First-principles data

| crystal | symmetry | theory | band gap's slope at 300 K (by vibrations at a fixed lattice) [meV/K] | band gap's zero point shift (by vibrations at a fixed lattice) [meV] | band gap's shift at 300 K (by vibrations at a fixed lattice) [meV] |
|---|---|---|---|---|---|
| Sn2CdBeP4 | No. 82 | r²SCAN | -0.33 | -66 | -133 |